First-principles data

With PBEsol, we obtain for the band of the Ge-Cl stretch of Cl bonded to Ge (mixed with the motion of the slab's own bonds; one mode per cell) at the reacting site after the step SiH2Cl2(g) → SiH2Cl* + Cl* (at two bonded surface atoms (bare Ge and bare Ge)) on otherwise H-covered Si(110) (1.3 nm² cell) (remark: not checked against measurements; the product may have lower forms; less sure, as it couples to atoms that were held) an infrared intensity per cell for polarization perpendicular to the surface of 2.0 km/mol.
With HSE06 on r2SCAN geometries, we obtain for an O atom (bonded to 2 In, 1 Ga and 1 Zn; 3.05 Å from the defect) at an O vacancy (charge 0; the missing O was bonded to 1 In, 1 Ga and 2 Zn; nearest metals Ga at 1.7 Å, Zn at 1.8 Å, Zn at 1.9 Å, In at 2.6 Å and Ga at 3.3 Å) in a-InGaZnO (In:Ga:Zn = 3:1:2) (remark: such values missed their lab check; a learned potential made the glass) an oxygen-17 quadrupolar coupling C_Q of 3.57 MHz.
With PBE0-D3(BJ), we obtain for the gas-phase reaction Hf(MeCp)2Me(OMe) → Hf(MeCp)2Me + OMe (remark: not checked against measurements) an enthalpy of bond dissociation at 298 K of 423.2 kJ/mol and an entropy of reaction at 298 K and 1 bar of 185 J/(mol K).
Calculations on a Si DB backed by three Si atoms near the Si(001)/Al<sub>2</sub>O<sub>3</sub> interface (0.5 Å into the Si from interface 2, the lower (001) face of Si against Al2O3, total charge 0, reaction: Si-H → bare Si + H in a nearby bond) with r2SCAN + harmonic transition-state theory (remark: one path at one site in one model; only H's modes are counted; no tunnelling; the same calculation in HSE06 missed its lab check) yield a H/D KIE for the forward step at 125 °C of 1.9, a H/D KIE for the forward step at 400 °C of 1.6, a hydrogen/deuterium rate ratio of the back reaction at 125 °C of 1.8 and a hydrogen/deuterium rate ratio of the back reaction at 400 °C of 1.6.
With rev-vdW-DF2, we obtain for the reaction NiCp2* → Ni(cyclo[CCHCHCHCH])(Cp)* + H* on Ni(111) (remark: this method missed its lab check) an energy barrier for the surface reaction from the adsorbed initial state of 0.82 eV and an apparent activation barrier, referenced to the gas-phase reactant of -0.92 eV.
With HSE06, we obtain for interstitial Ni in zinc-blende GeSi (F-43m) a Ni–Si nearest-neighbour bond length for charge +1 of 2.31 Å and a Ni–Si nearest-neighbour bond length for charge 0 of 2.29 Å.
Calculations on a Sb<sub>Al</sub> center in B3 AlP (1 × 10²⁰ neutral defects per cubic centimeter) with r2SCAN + T-matrix and Boltzmann transport (remark: this method missed its lab check) yield an average phonon-defect scattering rate at 1 THz of 8.7 ns⁻¹, an average phonon-defect scattering rate at 1.5 THz of 940 ns⁻¹, an average phonon-defect scattering rate at 2 THz of 120 ns⁻¹, an average phonon-defect scattering rate at 3 THz of 150 ns⁻¹, an average phonon-defect scattering rate at 4 THz of 130 ns⁻¹ and an average phonon-defect scattering rate at 6 THz of 91 ns⁻¹.
With r2SCAN, we obtain for an O atom (bonded to 2 In and 1 Ga; to 3 In and 1 Ga without the defect; 2.26 Å from the defect) at an O vacancy (charge 0; the missing O was bonded to 3 In and 1 Ga; nearest metals Ga at 1.5 Å, In at 1.8 Å, In at 2.4 Å, In at 3.3 Å and Ga at 3.3 Å) in amorphous In-Ga oxide (In:Ga = 3:1) (remark: not checked against measurements; a learned potential made the glass; with the core hole its sign may differ) an O 1s binding energy shift in the initial-state approximation, relative to the O mean in the pristine film of 0.11 eV and an initial-state oxygen 1s core-electron binding energy minus that of the same atom without the defect of -0.16 eV.
Calculations on trichloro(cyclopentadienyl)hafnium adsorbed on β-Si3N4(0001) with 6.0 OH and 6.0 NH per nm² (1.50 nm² cell, gas at 10 Pa) with transition-state theory on optB88-vdW//r2SCAN+rVV10 (remark: not checked against measurements; includes a surface proton's move; the slab has a lower form) yield a log10 θ<sub>mol</sub>,eq (fractional, non-reactive) at 250 °C of -3.5.
With LAK on r2SCAN geometries, we obtain for a Zn atom (bonded to 4 O; 2.88 Å from the defect) at an O vacancy holding one H (charge -1; as H on metal; the missing O was bonded to 1 In, 1 Ga and 1 Zn; nearest metals Ga at 1.6 Å, In at 2.2 Å, Zn at 2.9 Å, In at 3.3 Å and In at 3.5 Å) in amorphous In-Ga-Zn oxide (In:Ga:Zn = 5:1:6) (remark: such values missed their lab check; a learned potential made the glass; it may ionize in a larger cell; metals trap two of the electrons, and in HSE06 such forms are almost never as stable as charge +1) a ⁶⁷Zn quadrupolar coupling constant C_Q of 42.5 MHz.
With harmonic transition-state theory on optB88-vdW//rev-vdW-DF2, we obtain for the reaction MoO2Br2* + SiH3* → MoO2Br* + SiH3Br* on Si-terminated tetragonal MoSi2(112) (remark: the same calculation in rev-vdW-DF2 missed its lab check on barriers) a 200 °C forward rate constant per site at unit coverages, log10(k/s⁻¹) of 0.7, a 300 °C forward rate constant per site at unit coverages, log10(k/s⁻¹) of 2.7 and a 400 °C forward rate constant per site at unit coverages, log10(k/s⁻¹) of 4.1.
With r2SCAN + harmonic transition-state theory, we obtain for near-interface oxygen vacancy in a-Al<sub>2</sub>O<sub>3</sub>/a-InGa<sub>3</sub>Zn<sub>2</sub>O<sub>8</sub> (0.8 Å into the amorphous InGa3Zn2O8 from interface 2, total charge 0, reaction: the O vacancy + H2 → 2 H on its cations) (remark: one path at one site in one model; only H's modes are counted; no tunnelling; not checked against measurements) a hydrogen/deuterium rate ratio of the back reaction at 125 °C of 1.4 and a hydrogen/deuterium rate ratio of the back reaction at 400 °C of 1.3.